SiO2 (P6222) was studied in revPBE, where its computed energy gap equals 5.9 eV. Experiment gives SiO2 (amorphous, fused silica) a band gap of 9.0 eV (298 K).